Computed values

alpha-quartz silicon(IV) oxide [#154], Naᵢ-N_{O} associate, charge -1, spin 1/2, about C1 symmetry, nucleus: Si with 4 O at 1.66 to 1.76 Å, with the most spin by r2SCAN on HSE06 geometries (remark: this charge is never the stable one; the isotropic part lacks core polarization) -> isotropic ²⁹Si hyperfine parameter A_iso -814 MHz, axial component b of the ²⁹Si hyperfine tensor (A∥ = a + 2b) -37.0 MHz
reaction MoO2(acac)2* → MoO2(CH3C(O)CHC(CH2)O)(acac)* + H* on Mo(321) precovered with 7.8 H per nm², 1.67 nm² cell, acac: acetylacetonate by harmonic transition-state theory on rev-vdW-DF2 (remark: this method missed its lab check on clean surfaces' barriers; the barrier may be far too high, as the path may not begin at the reactant's lowest pose; may be too fast, as any rise to the separated fragments isn't counted; further bonds break past the saddle) -> base-10 logarithm of the forward reaction rate constant in s⁻¹ at 200 °C 4.9, base-10 logarithm of the forward reaction rate constant in s⁻¹ at 300 °C 6.3, base-10 logarithm of the forward reaction rate constant in s⁻¹ at 400 °C 7.3, log10 of the probability of reaction per impinging gas molecule at 300 °C, provided the layer does not block it 0.0
titanium(III) nitride [#225], Rh diffusion via vacancies, on Ti's site, paired with a vacancy of Ti by r2SCAN -> QB(Rh, TS) from Bader charge analysis 0.26 e, magnetic moment of Rh at the transition state 0 Bohr magnetons, relaxation volume at the saddle point 6.5 Å3, minimum Rh-N distance at the transition state 1.98 Å, minimum Rh-Ti distance at the transition state 2.56 Å
NH₂/OH/NH-terminated a-Si₂N₂O (1.7, 3.4 and 3.4 groups/nm², respectively), etch step (*NH)2(*O)Si(OH) + HF(g) + H2O(g) → (*NH)2(*O)SiF + H2O(g) + H2O(g) (HF replacing OH, with H2O as the proton's relay), at the Si that starts bonded to O at 1.62, O at 1.66, N at 1.70 and N at 1.73 Å, whose 1.62 Å bond breaks, 1.18 nm² cell by transition-state theory on HSE06-D3(BJ)//r2SCAN+rVV10 (remark: r2SCAN+rVV10 missed its lab check on barriers; a higher saddle may lie on the way; its edge-sharing tetrahedra may be unusually reactive; one patch of a glass that a learned potential made; one site of one small amorphous model; the saddle may be that of another motion; the surface is metastable, as it has a lower form) -> log10 of the rate constant in s⁻¹ for reaction from the adsorbed state at 25 °C -13.2, log10 of the rate constant in s⁻¹ for reaction from the adsorbed state at 250 °C -2.6, log10 of the rate constant in s⁻¹ for reaction from the adsorbed state at 600 °C 2.9
amorphous In-Ga-O with In:Ga = 1:2, O atom (bonded to 1 In and 2 Ga; 2.84 Å from the defect) at interstitial H (charge -1; as a hydroxyl; nearest metals Ga at 2.4 Å, Ga at 2.5 Å, Ga at 2.5 Å, In at 2.9 Å and Ga at 3.2 Å) by LAK on r2SCAN geometries (remark: such values missed their lab check; a learned potential made the glass; metals trap two of the electrons, and in HSE06 such forms are almost never as stable as charge +1) -> C_Q (e²qQ/h) of ¹⁷O 5.27 MHz
a single Zr adatom at a B step (with a triangular microfacet) of Rh(111) by transition-state theory on r2SCAN+rVV10 with PBEsol's prefactor (remark: this method missed its lab check on barriers; the slab's magnetism may be an artefact; the prefactor is assumed, and may be tenfold off) -> interlayer mass-transport rate per path, exchange mechanism, downward, at 25 °C 9.6e+07 s⁻¹, interlayer mass-transport rate per path, exchange mechanism, downward, at 100 °C 7.2e+08 s⁻¹, interlayer mass-transport rate per path, exchange mechanism, downward, at 250 °C 7.2e+09 s⁻¹, interlayer mass-transport rate per path, exchange mechanism, downward, at 400 °C 2.6e+10 s⁻¹
OH-terminated β-Ga₂O₃(010) with 5.8 terminal OH/nm² plus 5.8 bridging OH/nm², reaction O-GaMe2* + H2O2 → O-GaMe(OMe)* + H2O (oxidant's insertion; following O-H* + GaMe3 → O-GaMe2* + CH4; the grafted Ga is bonded to one O and one OH of the surface), 1.37 nm² cell by rev-vdW-DF2//r2SCAN+rVV10 (remark: not checked against measurements) -> adsorption energy before reaction, E(adsorbed) − E(separated) -0.87 eV, reaction energy after desorption of the gaseous product, relative to the separated reactants -3.84 eV, reaction energy from separated reactants to separated products, best site found -3.94 eV, reaction energy to the adsorbed product state, referenced to the separated reactants, before desorption -4.49 eV, desorption energy of the gas-phase product 0.66 eV
TaAl3 [I4/mmm], D022 structure, in tension along [100], other stresses relaxed by r2SCAN -> volume change at 1% tensile strain 0.5 %, volume change at 2.5% tensile strain 1.4 %, volume change at 5% tensile strain 2.8 %, volume change at 7.5% tensile strain 4.4 %, volume change at 10% tensile strain 5.9 %, volume change at 12.5% tensile strain 7.2 %
ScF₃(100) surface at its five-coordinated site, reaction Sc(OH)2* + F* + H2O(g) → Sc(OH)3* + HF(g) at a top Sc atom (originally bonded to 5 F), 1.62 nm² cell by r2SCAN+rVV10 (remark: not checked against measurements; includes a rearrangement of the surface) -> reaction energy ΔE for taking up the ligand 0.60 eV
In diffusion along the Σ7 (21-30)[0001] symmetric tilt grain boundary in hcp Ru by r2SCAN (remark: this method missed its lab check) -> relative energy of substitutional In, referenced to the most stable In state there 0.00 eV, energy of substitutional In paired with an Ru-site vacancy, relative to the lowest-energy In state there 0.95 eV, relative stability of the In interstitial/interstitialcy (energy above the lowest-energy In state there) 1.08 eV
Zn on Ru's site in amorphous Ru70Ta30, mean over sites by r2SCAN (remark: a learned potential made the glass) -> QTAIM charge of Zn 0.02 e, QTAIM atomic volume of Zn 11.8 Å3, magnetic moment per Zn atom 0 Bohr magnetons, shortest Zn–X distance (X = any atom) 2.52 Å
amorphous indium gallium zinc oxide with an atomic ratio of In:Ga:Zn = 3:2:1, O atom (neighbours Ga at 1.86 Å (which has 4 O), Zn at 2.10 Å (5 O), In at 2.13 Å (6 O), In at 2.44 Å (5 O)), defect-free, quenched sample 2, 1 eV broadening, energy scale calibrated to ZnO's measured peak by LAK with a full core hole on r2SCAN geometries (remark: such values missed their lab check; a learned potential made the glass) -> rising-edge energy at 0.25 Mb in the O K-edge absorption spectrum 532.06 eV, O K-edge absorption centroid position in the 528–548 eV window 538.28 eV, E_peak (O K-edge XAS, peak 1 of 2) 533.9 eV, O K-edge absorption peak energy (2nd of 2 peaks) 539.4 eV
(0001) surface of β-Si₃N₄ with NH₂ and NH coverages of 6.0 and 6.0 nm⁻², C atom (in C9H24N3Zr; bonded to 3 H and N; one of 3 alike) of the adsorbed product of the step N-H* + Zr(NEtMe)4 → N-Zr(NEtMe)3* + HNEtMe, coverage 0.67 per nm² by PBEsol ΔSCF on r2SCAN+rVV10 geometries (remark: not checked against measurements; the product may have lower forms) -> C 1s core-level binding-energy shift relative to C bonded to 3 H and N in gaseous Zr(NEtMe)4, averaged over 4 such atoms -1.58 eV
the reaction Hf(N(CH3)2)2CpN* + H* → Hf(N(CH3)2)CpN* + HN(CH3)2* on Hf/N-terminated HfN(100) by RPBE//rev-vdW-DF2 (remark: a much lower path may exist) -> Ea relative to separately adsorbed reactants 2.01 eV
monoclinic HfO₂, space group P21/c, with Y on 6.25% and Nb on 6.25% of cation sites, clamped to the polar phase's (001) plane at 0% biaxial strain, in its own lowest orientation, one quasi-random Hf28Y2Nb2O64 cell by PBEsol (remark: not checked against measurements) -> ΔE vs. polar Pca21 film -47.0 meV per formula unit
amorphous In-Ga-Zn oxide (In:Ga:Zn = 1:4:1), O atom (bonded to 1 In and 2 Ga; 2.71 Å from the defect) at an O vacancy holding one H (charge +1; as H on metal; the missing O was bonded to 1 In and 2 Ga; nearest metals Ga at 2.0 Å, In at 2.1 Å, Ga at 2.2 Å, Ga at 3.1 Å and In at 3.6 Å) by HSE06 on r2SCAN geometries (remark: such values missed their lab check; a learned potential made the glass) -> C_Q (e²qQ/h) of ¹⁷O 5.44 MHz